We ran r2SCAN+D3(BJ) on B₄CCl₆O (R3m) (remark: doubtful) and found that its orientationally averaged effective hole mass (harmonic average) is 6.175 m_e.
We ran LDA on GaIn₃SSe₃ (R3m) ([11-20], [0001] shear strain component = +3.6%) and found that its orientationally averaged effective hole mass (harmonic average) is 0.131 m_e.
We ran r2SCAN+D3(BJ) on ClH₂I₃LuSc (P3m1) (remark: doubtful: two programs disagree under rVV10) and found that its orientationally averaged effective hole mass (harmonic average) is 1.555 m_e.
When urea (CH₄N₂O) (at 6 GPa) is calculated with r2SCAN+D3(BJ), the orientationally averaged effective hole mass (harmonic average) is 4.126 m_e.
When As₇B₆In (R3) is calculated with WC, the orientationally averaged effective hole mass (harmonic average) is 0.241 m_e.
When C₁₀H₈N₂ (P2₁/c) (at 1.5 GPa) is calculated with rVV10 (remark: doubtful), the orientationally averaged effective hole mass (harmonic average) is 2.904 m_e.
We ran GLLB-SC on Cd₄HgSTe₄ (Cm) and found that its orientationally averaged effective hole mass (harmonic average) is 0.157 m_e.
We ran HSE06+D3(BJ) on C4H8N3O4As (P1) (remark: doubtful) and found that its orientationally averaged effective hole mass (harmonic average) is 5.569 m_e.
We ran r²SCAN on RbKSnCl6 (I-4) (remark: doubtful) and found that its orientationally averaged effective hole mass (harmonic average) is 2.140 m_e.
We ran r²SCAN on NiOs₂PdSn₄Ta₄ (I-4) (+3% biaxial strain in (001), no Poisson relaxation) (remark: doubtful) and found that its orientationally averaged effective hole mass (harmonic average) is 0.848 m_e.
When Cl₆CsP (F-43m) is calculated with MS-B86bl (remark: doubtful), the orientationally averaged effective hole mass (harmonic average) is 6.101 m_e.
We ran SOGGA11 on C₅CuN₆OOs (I4mm) and found that its orientationally averaged effective hole mass (harmonic average) is 2.355 m_e, its largest local spin magnetic moment μ_spin is 0.680 μB and its median optical excitation energy is 6.241 eV.
When Ge₂O₈SiSn (Cmmm) (+1.6% strain along the [010] axis, no transverse cell relaxation) is calculated with GGA-PBEsol, the orientationally averaged effective hole mass (harmonic average) is 1.420 m_e, the strain energy per atom is 3.165 meV per atom and the uniaxial tensile stress (negative in compression) is 6.964 GPa.
When O₃Sn₂Zn (P2₁/m) is calculated with r2SCAN+rVV10, the orientationally averaged effective hole mass (harmonic average) is 0.760 m_e.
We ran r2SCAN+D3(BJ) on C₂H₂N₄O₁₂ (P2₁/c) (biaxially strained by +2.4% in the (010) plane) (remark: doubtful) and found that its orientationally averaged effective hole mass (harmonic average) is 5.163 m_e.
We ran r²SCAN on MgCdSe2 (Amm2) and found that its orientationally averaged effective hole mass (harmonic average) is 0.734 m_e, its isotropic shear modulus μ (Hill approximation) is 10.59 GPa, its modulus of elasticity (Hill average) is 28.09 GPa, its Poisson's ratio νH in the Hill approximation is 0.327 and its longitudinal wave velocity of the polycrystalline aggregate is 3.110 km/s.
We ran r2SCAN+D3(BJ) on oxygen difluoride (Pnma) (remark: doubtful: the pseudopotential, basis or grid may have caused an error) and found that its orientationally averaged effective hole mass (harmonic average) is 4.802 m_e.
We ran LDA on MgPbSSe (R3m) and found that its orientationally averaged effective hole mass (harmonic average) is 0.279 m_e.
When O₈PbSe₂Tl₂ (R-3m) is calculated with r2SCAN+rVV10 (remark: doubtful), the orientationally averaged effective hole mass (harmonic average) is 2.494 m_e.
We ran GGA-PBEsol on SiO2 (Fd-3m) (remark: doubtful) and found that its orientationally averaged effective hole mass (harmonic average) is 1.544 m_e.
When ilmenite-type zinc metasilicate (R-3) (biaxially strained by +1% in the (10-10) plane) is calculated with r²SCAN (remark: doubtful), the orientationally averaged effective hole mass (harmonic average) is 1.991 m_e.
We ran r2SCAN+D3(BJ) on C₄HN₅ (P2₁/c) (biaxially strained by +1.6% in the (010) plane) and found that its orientationally averaged effective hole mass (harmonic average) is 6.034 m_e.
When C₈H₄As₂ (P2₁/c) (at 4 GPa) is calculated with r2SCAN+D3(BJ), the orientationally averaged effective hole mass (harmonic average) is 0.699 m_e.
When BiCs₆SbSe₆ (R3m) is calculated with mBJ (remark: doubtful), the orientationally averaged effective hole mass (harmonic average) is 3.127 m_e.
We ran vdW-DF-cx on Ba₃Mo₂O₉ (R-3m) (remark: doubtful) and found that its orientationally averaged effective hole mass (harmonic average) is 2.223 m_e.
When BaSr3O3 (Imm2) (+1% biaxial strain in the (001) plane, other dimensions held) is calculated with r²SCAN, the orientationally averaged effective hole mass (harmonic average) is 0.587 m_e, the strain energy per atom is 1.201 meV per atom and the mean in-plane stress (negative in compression) is 0.847 GPa.
We ran r²SCAN on Hg₃Pb₂S₂Te₃ (Cm) and found that its orientationally averaged effective hole mass (harmonic average) is 0.473 m_e.
When W3Se2Te4 (P3m1) is calculated with GGA-PBEsol, the orientationally averaged effective hole mass (harmonic average) is 0.644 m_e.
We ran HLE16 on C₂₀H₁₈ (C2) (biaxially strained by +3.6% in the (001) plane) and found that its orientationally averaged effective hole mass (harmonic average) is 5.317 m_e.
When Br₂Cl₄Hf₃ (P3m1) is calculated with GLLB-SC, the orientationally averaged effective hole mass (harmonic average) is 0.597 m_e.
When phosphorus (R-3m) (at 4 GPa) is calculated with rVV10 (remark: doubtful), the orientationally averaged effective hole mass (harmonic average) is 1.378 m_e. Measurements on P (black phosphorus, orthorhombic, Cmce) at ambient pressure find a hole mass of 0.238 m_e (single crystal, cyclotron mass in the a-c plane, field along b).
We ran TASK on I₄Rb₂S (I4/mmm) (remark: doubtful) and found that its orientationally averaged effective hole mass (harmonic average) is 5.179 m_e.